Calculated properties

Compound, Space group, Method, Density of states at the Fermi level with spin-orbit coupling [per eV per atom], Cohesive energy including spin-orbit coupling [eV per atom]
TiTaW₂, F-43m, r²SCAN, 1.11, 6.85